Computed values

Crystal, Space group, Case, Method, Remark, Result
Ho2HgO4, C2/m, -, r2SCAN, -, bulk modulus B0 129 GPa
ZrVW, Imma, -, r2SCAN+rVV10, -, volumetric mass density 10.42 g/cc; energy relative to competing phases 12 meV/atom; E_coh per atom 6.50 eV atom⁻¹; density of states at the Fermi energy 1.16 per eV per atom
SrGe4O9, P321, neutral O vacancy, r2SCAN, -, total magnetic moment difference (cell with one vacancy minus perfect cell) 0.00 μ_B
Mg56Si7N48Te, F222, -, r2SCAN, -, volume 11 A^3/atom
AgCuHgGeTe4, I-4, interstitial magnesium atom, "the study of a defect (r2SCAN, against HSE06's band edges)", -, defect formation energy at mid-gap under the most favorable growth conditions 1.21 eV; interstitial formation energy at mid-gap (elemental reference) -0.78 eV
La3Cu28ZrO48, Fmm2, -, r2SCAN+U, -, formation energy from the elements -1.0 eV atom⁻¹
SbTeSe4, P2/m, -, r2SCAN+rVV10, -, magnetization M 0.0 μ_B/atom
Cu8HgMn7O16, P-1, -, r2SCAN+U, -, formation energy from the elements -1.3 eV atom⁻¹
Hg2Cd2ZnSe5, I-4m2, interstitial hydrogen atom, a hydrogen-like model (on r2SCAN+rVV10's band mass), a hydrogen-like estimate, energy separation between the deepest defect level and the nearest band edge 0.00 eV; donor level below the CBM 0.00 eV
rock-salt BaTe, Fm-3m, -, derived from a search for surface states (r2SCAN+rVV10), -, surface band gap as a percentage of the bulk gap at the semi-local level 97 %
post-perovskite MgGeO3, Cmcm, Na on Mg's site, "the study of a defect (r2SCAN, against HSE06's band edges, with one trapped carrier's self-interaction removed)", -, "defect formation energy at mid-gap under the most favorable growth conditions 0.34 eV; E_form (lowest-energy defect site, midgap EF, growth conditions favouring the defect) 0.34 eV"
Na2TaNiSe4, C2/c, -, r2SCAN+rVV10, -, volumetric mass density 4.86 g/cc; energy relative to competing phases 84 meV/atom; E_coh per atom 4.18 eV atom⁻¹
Lu2CdO4, Fd-3m, -, r2SCAN, -, bulk modulus B0 138 GPa
Cu4ZrTe4, I-42m, (101) surface plane, r2SCAN, -, valence band maximum below the vacuum level 4.9 eV
Ti3Se3S, Cm, -, r2SCAN+rVV10, -, maximum magnetic moment on an individual atom 0.82 μ_B; saturation magnetization 0.00 T; absolute value of the spin polarization at EF 0.00 %; energy gain of the FM state over the most stable alternative spin configuration -5 meV per magnetic atom
CdZn7Se8, F-43m, -, r2SCAN+rVV10, -, computed band gap 1.7 eV